Relaxed structures from a DFT study of randomly placed Sb atoms on Al sites in NiAl (Pm-3m); 2.8 per 100 lattice sites, or 6% of the Al sites

They can include metastable forms, forms that only their symmetry keeps from distorting, and reference structures, such as a clean host or a free molecule. Many lattices were held, and may come from another functional. Learned potentials proposed many of the starting structures, and made any amorphous part.

A periodic cell (100 Al, 106 Ni and 6 Sb atoms), relaxed in PBEsol with the lattice free:
212
Lattice="-0.0011 -11.5478 5.7489 2.8752 -5.7656 -11.4816 14.3929 2.8873 2.8725" pbc="T T T"
Al 4.295 -7.199 -10.112
Ni 2.821 -8.694 -8.652
Ni 5.775 -8.703 -8.66
Ni 8.611 -5.769 -8.664
Ni 11.57 -5.809 -8.655
Ni 2.828 -5.722 -8.654
Ni 5.777 -5.712 -8.654
Al 7.204 -10.132 -7.263
Al 7.257 -7.216 -7.259
Al 4.28 -13.008 -7.199
Al 4.276 -10.185 -7.207
Al 10.106 -7.274 -7.204
Sb 4.315 -7.214 -7.197
Al 12.967 -7.232 -7.186
Al 7.143 -4.281 -7.194
Sb 10.113 -4.303 -7.183
Al 13.03 -4.325 -7.181
Al 15.821 -4.316 -7.182
Al 4.282 -4.23 -7.195
Ni 5.725 -14.409 -5.751
Ni 5.687 -11.59 -5.801
Ni 8.697 -11.59 -5.81
Ni 11.533 -11.536 -5.752
Ni 5.727 -8.763 -5.767
Ni 8.678 -8.67 -5.796
Ni 11.53 -8.667 -5.751
Ni 8.65 -5.748 -5.762
Ni 5.723 -5.628 -5.756
Ni 2.87 -2.831 -5.752
Ni 2.854 -14.414 -5.738
Ni 2.848 -11.557 -5.744
Ni 2.837 -8.698 -5.717
Ni 14.388 -8.668 -5.749
Ni 2.866 -5.764 -5.733
Ni 11.566 -5.812 -5.718
Ni 14.389 -5.791 -5.748
Ni 5.744 -2.861 -5.727
Ni 14.386 -2.872 -5.741
Ni 8.621 -2.841 -5.702
Ni 11.581 -2.845 -5.7
Al 15.811 -1.418 -4.361
Al 4.296 -15.843 -4.31
Al 7.184 -15.849 -4.319
Al 4.285 -12.985 -4.305
Al 7.172 -13.045 -4.312
Al 10.099 -12.972 -4.309
Al 12.98 -12.95 -4.305
Sb 7.209 -10.221 -4.288
Al 4.229 -10.129 -4.286
Al 10.154 -10.108 -4.305
Al 12.967 -10.095 -4.305
Al 15.816 -10.099 -4.308
Al 10.146 -7.222 -4.297
Al 12.972 -7.234 -4.298
Al 15.812 -7.231 -4.309
Sb 7.169 -7.133 -4.288
Sb 1.411 -4.31 -4.273
Al 4.348 -4.289 -4.27
Al 12.954 -4.343 -4.303
Al 15.76 -4.337 -4.314
Al 7.201 -4.231 -4.272
Al 10.11 -1.444 -4.296
Al 12.971 -1.424 -4.293
Al 4.234 -7.22 -4.219
Al 10.1 -4.32 -4.235
Ni 2.848 -14.405 -2.874
Ni 5.734 -14.404 -2.874
Ni 8.614 -14.381 -2.897
Ni 11.583 -14.376 -2.908
Ni 14.389 -14.406 -2.862
Ni 17.244 -14.399 -2.854
Ni 11.536 -11.536 -2.86
Ni 14.386 -11.521 -2.861
Ni 11.527 -8.664 -2.853
Ni 14.389 -8.662 -2.866
Ni 11.533 -5.779 -2.857
Ni 14.385 -5.787 -2.867
Ni 8.66 -2.874 -2.853
Ni 11.546 -2.886 -2.862
Ni 14.364 -2.918 -2.887
Ni 2.851 -11.553 -2.85
Ni 5.683 -11.591 -2.8
Ni 8.706 -11.595 -2.798
Ni 2.856 -8.682 -2.834
Ni 5.692 -8.686 -2.796
Ni 8.692 -8.666 -2.805
Ni 2.882 -5.79 -2.795
Ni 5.69 -5.717 -2.791
Ni 8.69 -5.727 -2.806
Ni 5.737 -2.863 -2.834
Ni 2.886 -2.834 -2.806
Al 4.286 -12.979 -1.412
Al 7.189 -12.983 -1.413
Al 12.973 -12.965 -1.424
Al 15.807 -12.958 -1.442
Al 10.118 -12.933 -1.403
Al 1.421 -10.11 -1.416
Al 4.286 -10.118 -1.396
Al 7.197 -10.119 -1.359
Al 10.104 -10.101 -1.407
Al 12.959 -10.092 -1.426
Al 15.814 -10.091 -1.428
Al 1.423 -7.236 -1.409
Al 4.298 -7.225 -1.385
Al 7.197 -7.215 -1.354
Al 10.1 -7.211 -1.416
Al 12.958 -7.22 -1.426
Al 15.805 -7.235 -1.419
Al 15.807 -4.4 -1.411
Al 4.296 -4.307 -1.392
Al 7.201 -4.323 -1.415
Al 10.105 -4.317 -1.409
Al 12.958 -4.344 -1.425
Al 7.207 -1.499 -1.424
Al 1.418 -1.416 -1.421
Al 4.305 -1.426 -1.408
Al 10.098 -1.449 -1.429
Al 12.898 -1.436 -1.42
Al 1.416 -4.326 -1.35
Ni 5.739 -11.566 0.022
Ni 8.654 -11.561 0.022
Ni 2.853 -11.543 0.021
Ni 11.546 -11.537 0.022
Ni 14.382 -11.518 0.01
Ni 2.854 -8.675 0.018
Ni 5.743 -8.668 0.015
Ni 8.66 -8.663 0.008
Ni 11.529 -8.655 0.006
Ni 14.385 -8.652 0.012
Ni 2.854 -5.785 0.016
Ni 5.757 -5.767 0.011
Ni 8.654 -5.762 0
Ni 11.53 -5.776 0.002
Ni 14.384 -5.787 0.022
Ni 2.858 -2.879 0.013
Ni 5.759 -2.884 0.014
Ni 8.658 -2.89 0.004
Ni 11.536 -2.899 0.006
Ni 2.861 0.024 0.007
Ni 5.729 -0.02 0.031
Ni 8.698 -0.037 0.029
Ni 11.53 0.004 0.014
Ni 14.358 -2.934 0.053
Ni 14.34 0.058 0.063
Al 4.298 -10.109 1.442
Al 7.202 -10.107 1.39
Al 10.1 -10.104 1.435
Al 12.948 -10.08 1.442
Al 15.811 -10.081 1.446
Al 1.417 -7.229 1.434
Al 4.3 -7.218 1.426
Al 7.209 -7.216 1.431
Al 10.099 -7.206 1.422
Al 12.952 -7.216 1.443
Al 1.416 -4.345 1.434
Al 4.316 -4.346 1.412
Al 7.211 -4.335 1.424
Al 10.094 -4.335 1.43
Al 4.305 -1.451 1.417
Al 7.21 -1.454 1.427
Al 10.111 -1.467 1.431
Al 12.948 -1.451 1.45
Al 10.105 1.448 1.433
Al 4.293 -12.982 1.456
Al 7.191 -12.975 1.462
Al 1.414 -12.909 1.463
Al 1.419 -10.095 1.452
Al 12.946 -4.35 1.451
Al 12.936 1.469 1.457
Ni 8.698 -11.584 2.847
Ni 5.72 -8.631 2.826
Ni 8.699 -8.628 2.825
Ni 2.86 -5.793 2.844
Ni 5.768 -5.788 2.84
Ni 8.664 -5.769 2.842
Ni 5.77 -2.908 2.839
Ni 8.658 -2.903 2.848
Ni 5.711 -11.576 2.856
Ni 2.862 -11.538 2.894
Ni 11.532 -11.539 2.878
Ni 14.354 -11.491 2.857
Ni 2.861 -8.659 2.863
Ni 11.521 -8.646 2.87
Ni 14.373 -8.646 2.882
Ni 11.519 -5.776 2.87
Ni 14.38 -5.788 2.883
Ni 11.52 -2.906 2.869
Ni 14.373 -2.905 2.879
Ni 11.521 -0.009 2.868
Ni 14.363 0.006 2.879
Al 1.41 -10.093 4.313
Al 4.247 -10.09 4.311
Sb 7.214 -10.103 4.291
Al 10.157 -10.099 4.313
Al 12.952 -10.082 4.324
Al 4.306 -7.221 4.283
Al 7.234 -7.17 4.271
Al 10.095 -7.204 4.298
Al 12.945 -7.212 4.313
Al 7.224 -4.343 4.274
Al 10.083 -4.336 4.295
Al 12.943 -4.343 4.303
Al 12.936 -1.463 4.293
Ni 11.513 -5.764 5.735
Ni 14.372 -5.777 5.74
Ni 14.36 -2.904 5.72
Ni 5.74 -8.618 5.755
Ni 8.701 -8.619 5.772
Ni 11.519 -8.639 5.752
Ni 14.366 -8.641 5.769
Al 7.219 -10.094 7.171
Al 12.942 -7.197 7.185

A periodic cell (100 Al, 106 Ni and 6 Sb atoms), relaxed in PBEsol with the lattice free:
212
Lattice="-2.8704 5.7626 -11.5048 2.8771 -11.5173 -5.75 -14.4378 -2.8989 0.0128" pbc="T T T"
Al -7.219 -7.21 -15.887
Al -12.916 -7.212 -15.816
Al -10.104 -7.209 -15.831
Al -4.327 -7.225 -15.837
Al -7.225 -4.31 -15.83
Al -4.377 -4.303 -15.835
Sb -1.419 -4.314 -15.823
Ni -11.54 -8.666 -14.391
Ni -8.701 -8.684 -14.43
Ni -11.535 -5.752 -14.39
Ni -2.907 -5.784 -14.373
Ni 0.063 -5.793 -14.362
Ni -14.377 -5.722 -14.354
Ni -8.694 -5.735 -14.426
Ni -5.743 -5.734 -14.419
Ni -14.411 -2.886 -14.368
Ni -11.533 -2.877 -14.379
Ni -8.668 -2.868 -14.4
Ni -5.769 -2.855 -14.403
Ni -2.904 -2.82 -14.373
Al -12.963 -7.194 -12.954
Al -4.275 -7.219 -13.013
Al -1.415 -7.215 -13.01
Al -10.104 -4.316 -12.955
Al -4.324 -4.282 -12.976
Al -7.235 -4.234 -12.974
Al -7.216 -1.427 -12.962
Al -1.423 -1.426 -12.954
Al -12.966 -10.106 -12.933
Al -10.115 -10.04 -12.935
Al -10.162 -7.198 -12.949
Sb -7.221 -7.212 -12.941
Al -12.964 -4.318 -12.938
Al -1.419 -4.297 -12.907
Al -15.862 -1.47 -12.936
Al -12.978 -1.459 -12.948
Al -10.099 -1.446 -12.949
Al -4.329 -1.425 -12.948
Al -7.206 1.426 -12.941
Al -4.316 1.43 -12.943
Ni -2.893 -5.709 -11.568
Ni 0.077 -5.7 -11.56
Ni -5.817 -8.8 -11.501
Ni -2.875 -8.708 -11.535
Ni 0.06 -8.694 -11.539
Ni -11.538 -8.64 -11.489
Ni -14.407 -5.765 -11.513
Ni -11.535 -5.762 -11.504
Ni -8.692 -5.728 -11.479
Ni -5.796 -5.611 -11.539
Ni -14.424 -2.911 -11.508
Ni -11.536 -2.895 -11.516
Ni -8.675 -2.877 -11.514
Ni -5.772 -2.87 -11.52
Ni -2.874 -2.862 -11.533
Ni -14.428 -0.032 -11.511
Ni -11.543 -0.017 -11.522
Ni -8.663 -0.01 -11.522
Ni -5.758 -0.013 -11.517
Ni -2.867 -0.007 -11.523
Ni -14.424 2.852 -11.513
Ni -11.552 2.863 -11.517
Ni -8.645 2.859 -11.514
Ni -5.76 2.857 -11.514
Ni -2.859 2.857 -11.518
Ni -8.702 -8.681 -11.446
Al -12.971 -7.19 -10.056
Sb -4.443 -7.2 -10.071
Sb -1.344 -7.187 -10.062
Al -12.981 -4.342 -10.071
Al -10.112 -4.33 -10.074
Al -7.238 -4.294 -10.061
Al -4.316 -4.24 -10.077
Al -1.426 -4.243 -10.069
Al -12.986 -1.469 -10.136
Al -10.112 -1.452 -10.091
Al -7.216 -1.444 -10.139
Al -4.311 -1.436 -10.086
Al -1.437 -1.444 -10.09
Al -15.861 1.407 -10.074
Al -12.995 1.417 -10.094
Al -10.107 1.431 -10.105
Al -7.198 1.416 -10.094
Al -4.298 1.419 -10.088
Al -1.43 1.423 -10.088
Al -4.306 4.236 -10.083
Al -4.335 -10.164 -10.026
Al -12.915 -10.074 -10.027
Al -10.116 -10.085 -10.018
Al -7.255 -10.098 -10
Al -10.122 -7.197 -10.046
Al -7.316 -7.194 -9.978
Ni -14.459 -2.953 -8.663
Ni -11.521 -2.93 -8.66
Ni -8.707 -2.901 -8.656
Ni -14.447 0 -8.671
Ni -11.536 0.007 -8.688
Ni -8.695 0.007 -8.69
Ni -5.72 0.009 -8.673
Ni -8.631 2.819 -8.674
Ni -11.551 -11.529 -8.586
Ni -8.687 -11.535 -8.584
Ni -5.8 -11.53 -8.579
Ni -5.837 -8.689 -8.552
Ni -2.895 -8.678 -8.566
Ni 0.052 -8.681 -8.558
Ni -11.541 -8.617 -8.594
Ni -8.691 -8.639 -8.585
Ni -14.424 -5.77 -8.617
Ni -11.536 -5.762 -8.613
Ni -8.684 -5.738 -8.604
Ni -5.832 -5.692 -8.573
Ni -2.891 -5.699 -8.579
Ni 0.058 -5.675 -8.573
Ni -5.744 -2.894 -8.65
Ni -2.876 -2.877 -8.625
Ni -2.867 -0.023 -8.649
Ni -5.749 2.839 -8.646
Ni -2.852 2.861 -8.639
Al -10.114 -12.982 -7.16
Al -12.982 -10.068 -7.163
Al -10.109 -10.07 -7.17
Al -7.249 -10.091 -7.152
Al -4.347 -10.093 -7.158
Al -1.444 -10.09 -7.166
Al 1.462 -10.102 -7.224
Al -12.974 -7.193 -7.15
Al -10.106 -7.187 -7.164
Al -7.239 -7.195 -7.151
Al -12.987 -4.401 -7.164
Al -10.112 -4.329 -7.161
Al -4.335 -4.302 -7.164
Al -1.437 -4.294 -7.17
Sb -13.004 -1.471 -7.175
Al -10.118 -1.465 -7.175
Al -1.428 -1.455 -7.182
Sb -7.209 -1.44 -7.172
Al -4.252 -1.445 -7.18
Al -10.13 1.346 -7.202
Al -4.303 1.414 -7.202
Al -1.476 1.404 -7.205
Al -7.206 1.454 -7.208
Al -4.351 -7.185 -7.113
Al -1.448 -7.17 -7.124
Al -7.246 -4.358 -7.148
Ni -0.032 -11.573 -5.771
Ni -11.515 -11.485 -5.764
Ni -2.893 -11.531 -5.75
Ni -2.901 -8.629 -5.751
Ni -0.024 -8.593 -5.771
Ni -8.678 -11.524 -5.748
Ni -5.798 -11.527 -5.748
Ni -11.537 -8.629 -5.733
Ni -8.675 -8.627 -5.737
Ni -5.792 -8.634 -5.742
Ni -11.538 -5.773 -5.715
Ni -8.676 -5.761 -5.718
Ni -5.786 -5.746 -5.727
Ni -2.895 -5.736 -5.74
Ni 0.001 -5.728 -5.745
Ni -14.463 -2.955 -5.68
Ni -11.527 -2.933 -5.675
Ni -8.707 -2.904 -5.678
Ni -5.742 -2.903 -5.687
Ni -2.882 -2.883 -5.726
Ni -0.004 -2.88 -5.725
Ni -14.448 0.004 -5.691
Ni -11.545 0.008 -5.675
Ni -8.716 0.005 -5.683
Ni -5.712 0.013 -5.703
Ni -2.865 -0.02 -5.727
Al -10.098 -10.071 -4.307
Al -7.239 -10.072 -4.322
Al -12.99 -7.204 -4.291
Al -10.106 -7.206 -4.292
Al -7.229 -7.195 -4.305
Al -4.344 -7.191 -4.305
Al -1.457 -7.174 -4.31
Al 1.447 -7.117 -4.316
Al -12.992 -4.359 -4.275
Al -10.11 -4.348 -4.265
Al -7.227 -4.326 -4.282
Al -4.329 -4.328 -4.288
Al -1.445 -4.319 -4.301
Al -10.12 -1.456 -4.26
Al -4.316 -1.46 -4.279
Al -1.448 -1.464 -4.283
Al -4.295 1.373 -4.28
Al -1.426 1.422 -4.295
Al -13 -1.469 -4.213
Al -7.22 -1.459 -4.218
Ni -11.551 -5.793 -2.851
Ni -8.664 -5.776 -2.855
Ni -5.788 -5.766 -2.868
Ni -2.894 -5.758 -2.876
Ni -0.005 -5.751 -2.875
Ni -5.772 -2.896 -2.851
Ni -2.886 -2.897 -2.859
Ni 0 -2.902 -2.865
Ni -14.432 -2.932 -2.846
Ni -11.554 -2.909 -2.842
Ni -8.676 -2.894 -2.84
Ni -5.763 -0.009 -2.839
Ni -2.874 -0.023 -2.844
Al -12.985 -4.366 -1.433
Al -10.113 -4.347 -1.429
Al -7.227 -4.332 -1.437
Al -10.118 -1.457 -1.419
Al -7.222 -1.455 -1.422
Al -4.334 -1.466 -1.432
Al -1.439 -1.473 -1.434
Ni -14.398 -2.957 -0.018

A periodic cell (100 Al, 106 Ni and 6 Sb atoms), relaxed in PBEsol with the lattice free:
212
Lattice="-0.0063 -5.7431 11.5226 -8.6539 8.6248 5.7711 -11.5292 -8.621 -2.8774" pbc="T T T"
Al -12.98 -7.18 -1.416
Al -10.116 -7.202 -1.409
Ni -11.546 -8.619 0.016
Ni -11.55 -5.75 0.03
Ni -8.676 -5.782 0.036
Ni -14.426 -5.733 0.016
Ni -8.676 -2.834 0.045
Ni -5.711 -2.836 0.045
Ni -0.018 -0.009 0.029
Al -12.993 -7.171 1.431
Al -10.095 -7.186 1.438
Al -15.881 -4.305 1.444
Al -12.989 -4.304 1.449
Al -10.095 -4.306 1.446
Al -4.3 -4.315 1.443
Al -1.442 -1.435 1.449
Al -7.193 -4.311 1.492
Al -12.976 -1.44 1.464
Al -10.098 -1.425 1.451
Al -7.197 -1.424 1.464
Al -4.304 -1.424 1.46
Al -4.328 1.449 1.463
Ni -11.515 -8.584 2.842
Ni -8.646 -8.625 2.855
Ni -5.748 -5.756 2.859
Ni -14.454 -5.725 2.867
Ni -11.533 -5.732 2.86
Ni -8.642 -5.748 2.857
Ni -17.325 -2.867 2.894
Ni -14.429 -2.873 2.883
Ni -11.541 -2.878 2.873
Ni -8.638 -2.87 2.866
Ni -5.748 -2.87 2.866
Ni -2.881 -2.882 2.876
Ni -17.352 -0.037 2.94
Ni -14.382 -0.034 2.929
Ni -11.528 -0.001 2.891
Ni -8.643 0.009 2.88
Ni -5.763 0.009 2.88
Ni -2.892 0.014 2.888
Ni -8.659 2.884 2.885
Ni -5.782 2.892 2.885
Al -7.201 -7.188 4.247
Al -12.996 -7.107 4.242
Sb -12.997 -10.053 4.318
Al -10.047 -10.067 4.281
Al -10.08 -7.166 4.283
Al -15.888 -4.292 4.312
Al -12.997 -4.298 4.3
Al -10.085 -4.299 4.282
Al -7.186 -4.315 4.293
Al -4.318 -4.318 4.288
Al -15.868 -1.454 4.338
Al -12.971 -1.451 4.327
Al -10.082 -1.439 4.257
Al -7.193 -1.437 4.302
Al -4.334 -1.435 4.305
Al -1.454 -1.438 4.26
Al -12.952 1.434 4.333
Al -10.081 1.444 4.321
Al -7.206 1.456 4.308
Al -4.353 1.459 4.309
Al -10.074 4.318 4.339
Al -7.224 4.324 4.326
Al -18.764 -1.447 4.351
Al -15.861 1.367 4.404
Al -12.872 4.32 4.356
Ni -11.447 -8.605 5.732
Ni -8.692 -8.64 5.721
Ni -14.479 -5.709 5.721
Ni -11.508 -5.708 5.701
Ni -8.662 -5.71 5.699
Ni -5.727 -5.722 5.71
Ni -11.557 -2.91 5.719
Ni -8.604 -2.908 5.704
Ni -5.759 -2.887 5.731
Ni -2.921 -2.913 5.712
Ni -11.546 0.021 5.735
Ni -8.604 0.029 5.718
Ni -5.776 0.009 5.736
Ni -2.947 0.043 5.723
Ni -11.525 -11.527 5.787
Ni -14.553 -8.616 5.762
Ni -17.311 -2.87 5.773
Ni -14.432 -2.877 5.76
Ni -17.316 -0.017 5.786
Ni -14.402 -0.012 5.772
Ni -14.37 2.841 5.803
Ni -11.513 2.868 5.781
Ni -8.644 2.882 5.762
Ni -5.79 2.896 5.753
Ni -11.513 5.758 5.799
Ni -8.662 5.751 5.782
Al -10.121 -10.062 7.201
Al -15.947 -7.169 7.222
Sb -13.002 -7.178 7.194
Al -10.096 -7.161 7.201
Sb -7.189 -7.167 7.211
Al -4.239 -7.167 7.192
Al -10.083 -4.359 7.2
Al -1.454 -4.372 7.197
Al -15.875 -4.301 7.2
Al -12.987 -4.255 7.202
Al -7.191 -4.256 7.202
Al -4.325 -4.314 7.2
Al -18.752 -1.441 7.204
Al -15.869 -1.442 7.205
Al -13.026 -1.438 7.205
Sb -10.074 -1.443 7.202
Al -7.152 -1.433 7.196
Al -4.4 -1.449 7.188
Al -15.851 1.424 7.209
Al -12.958 1.428 7.213
Al -7.204 1.449 7.197
Al -10.072 1.492 7.206
Al -4.371 1.457 7.184
Al -10.085 4.317 7.213
Al -7.221 4.317 7.206
Al -12.992 -10.121 7.281
Ni -5.635 -8.613 8.65
Ni -17.309 -2.877 8.636
Ni -14.412 -0.006 8.641
Ni -11.525 2.87 8.641
Ni -8.639 2.877 8.647
Ni -5.786 2.891 8.637
Ni -11.543 -11.505 8.671
Ni -8.766 -11.492 8.663
Ni -14.464 -8.649 8.688
Ni -11.521 -8.636 8.685
Ni -8.757 -8.622 8.663
Ni -17.317 -5.738 8.662
Ni -14.458 -5.714 8.687
Ni -11.513 -5.705 8.693
Ni -8.675 -5.708 8.708
Ni -5.72 -5.715 8.7
Ni -2.879 -5.736 8.66
Ni -14.423 -2.874 8.653
Ni -11.552 -2.908 8.682
Ni -8.608 -2.906 8.697
Ni -5.766 -2.886 8.666
Ni -2.929 -2.903 8.687
Ni -11.547 0.028 8.673
Ni -8.596 0.03 8.68
Ni -5.781 0.004 8.65
Ni -8.659 5.738 8.653
Al -15.88 -4.294 10.046
Al -12.998 -10.056 10.119
Al -10.176 -10.06 10.128
Sb -7.199 -10.051 10.084
Al -15.881 -7.183 10.101
Al -10.11 -7.165 10.118
Al -4.291 -7.163 10.114
Al -18.76 -4.315 10.085
Al -12.982 -4.306 10.103
Al -10.09 -4.296 10.123
Al -7.194 -4.299 10.125
Al -4.325 -4.304 10.123
Al -1.463 -4.323 10.105
Al -15.855 -1.434 10.066
Al -12.957 -1.433 10.076
Al -10.077 -1.431 10.15
Al -7.201 -1.435 10.106
Al -4.359 -1.444 10.111
Al -12.966 1.444 10.078
Al -10.083 1.447 10.086
Al -7.214 1.451 10.098
Al -10.095 4.301 10.074
Al -7.21 4.306 10.08
Al -12.979 -7.188 10.152
Al -7.2 -7.109 10.172
Ni -14.433 -8.617 11.54
Ni -17.352 -5.773 11.51
Ni -14.401 -5.77 11.512
Ni -11.536 -5.741 11.544
Ni -17.354 -2.85 11.506
Ni -11.521 -2.864 11.531
Ni -8.646 -2.869 11.549
Ni -14.376 -2.83 11.508
Ni -14.373 -0.019 11.492
Ni -11.516 0.015 11.514
Ni -8.648 0.014 11.531
Ni -5.789 0.001 11.549
Ni -11.532 2.883 11.509
Ni -8.656 2.879 11.522
Ni -8.642 5.709 11.489
Ni -11.548 -8.611 11.558
Ni -8.663 -5.732 11.559
Ni -5.748 -5.731 11.561
Ni -2.877 -5.733 11.555
Ni -5.779 -2.866 11.556
Ni -2.903 -2.873 11.558
Al -15.863 -1.425 12.905
Al -15.881 -7.238 12.978
Al -18.824 -4.328 12.987
Sb -15.867 -4.313 12.991
Al -12.904 -4.308 12.97
Al -10.084 -4.299 12.98
Al -7.212 -4.298 12.981
Al -12.928 -1.419 12.955
Al -10.089 -1.423 12.981
Al -7.226 -1.425 12.979
Al -4.353 -1.431 12.988
Al -10.085 1.44 12.966
Al -7.233 1.439 12.969
Ni -11.517 -2.865 14.413
Ni -14.297 -2.849 14.408
Ni -11.513 0.023 14.419
Ni -8.674 0.016 14.415
Ni -5.799 0.011 14.411
Ni -8.673 2.872 14.415
Al -10.099 1.449 15.868
Al -7.241 1.437 15.86
